DFT results

MnGe3Te4 (space group Cmmm) by MACE-MPA-0 (machine-learned potential) => arithmetic mean of the Voigt and Reuss shear moduli 28.89 GPa, Hill-averaged Young's modulus 72.86 GPa
intermetallic LaMg2Al3 (space group P6/mmm) by MACE-MPA-0 (machine-learned potential) => arithmetic mean of the Voigt and Reuss shear moduli 37.89 GPa, Hill-averaged Young's modulus 93.00 GPa, elastic modulus C11 102.0 GPa, elastic modulus C12 29.93 GPa, elastic modulus C13 30.42 GPa, elastic modulus C33 128.5 GPa
ruthenium cobalt nickel germanide (RuCoNiGe6) (space group C2/m) by MACE-MPA-0 (machine-learned potential) => arithmetic mean of the Voigt and Reuss shear moduli 32.46 GPa, Hill-averaged Young's modulus 89.64 GPa, highest Γ-point phonon frequency of the simulation cell 217.9 cm⁻¹, E − E(Imm2 ordering) 2.956 meV/atom
SnGe3O7 (space group C2) by MACE-MPA-0+D3(BJ) (machine-learned potential) => arithmetic mean of the Voigt and Reuss shear moduli 46.33 GPa, Hill-averaged Young's modulus 122.1 GPa, ν_VRH 0.318, aggregate compressional wave velocity V_P 5.629 km/s, polycrystalline shear wave velocity 2.907 km/s, Debye temperature from elastic wave velocities 419.2 K
Ga2AsSb (space group P-4m2) by PBE (remark: doubtful) => arithmetic mean of the Voigt and Reuss shear moduli 27.36 GPa, Hill-averaged Young's modulus 69.77 GPa, elastic modulus C11 82.24 GPa, elastic modulus C12 37.05 GPa, elastic modulus C13 35.80 GPa, elastic modulus C33 83.13 GPa
magnesium metagermanate (space group R32) by rigid-ion Morse (force field) => arithmetic mean of the Voigt and Reuss shear moduli 96.54 GPa, Hill-averaged Young's modulus 249.0 GPa, elastic modulus C11 326.5 GPa, elastic modulus C12 139.2 GPa, elastic modulus C13 110.8 GPa, elastic modulus C33 401.5 GPa
zinc copper oxide (ZnCuO2) (space group P4/mmm) by MACE-MPA-0 (machine-learned potential) => arithmetic mean of the Voigt and Reuss shear moduli 38.70 GPa, Hill-averaged Young's modulus 108.4 GPa, elastic modulus C11 261.3 GPa, elastic modulus C12 118.6 GPa, elastic modulus C13 169.3 GPa, elastic modulus C33 192.2 GPa
rhodochrosite (manganese carbonate) (space group R-3c) by PBE+U => arithmetic mean of the Voigt and Reuss shear moduli 44.02 GPa, Hill-averaged Young's modulus 115.5 GPa, maximum spin magnetic moment on a single atom 4.714 μ_B, ν_VRH 0.311, aggregate compressional wave velocity V_P 6.702 km/s; vs experiment: ordered moment 5 μB (calcite, for Mn)
PbSnSSe (space group Pmm2) by PBE (remark: doubtful) => arithmetic mean of the Voigt and Reuss shear moduli 16.94 GPa, Hill-averaged Young's modulus 44.58 GPa, ν_VRH 0.316, aggregate compressional wave velocity V_P 3.131 km/s, polycrystalline shear wave velocity 1.624 km/s, Debye temperature from elastic wave velocities 177.7 K
intermetallic HfNiPb (space group F-43m) by PET-OMat-S (machine-learned potential) => arithmetic mean of the Voigt and Reuss shear moduli 65.86 GPa, Hill-averaged Young's modulus 166.8 GPa, elastic modulus C11 221.6 GPa, elastic modulus C12 67.25 GPa, elastic modulus C44 59.23 GPa, ν_VRH 0.266
Al4NPAs2 (space group Cm) by PET-OMat-S (machine-learned potential) => arithmetic mean of the Voigt and Reuss shear moduli 49.06 GPa, Hill-averaged Young's modulus 123.5 GPa, ν_VRH 0.259, Vickers hardness (empirical model) 7.408 GPa, aggregate compressional wave velocity V_P 6.733 km/s, polycrystalline shear wave velocity 3.842 km/s
spinel titanium disulfide by PET-MAD-S 1.6 (machine-learned potential) => arithmetic mean of the Voigt and Reuss shear moduli 33.21 GPa, Hill-averaged Young's modulus 82.16 GPa, elastic modulus C11 85.20 GPa, elastic modulus C12 35.46 GPa, elastic modulus C44 40.31 GPa, ν_VRH 0.237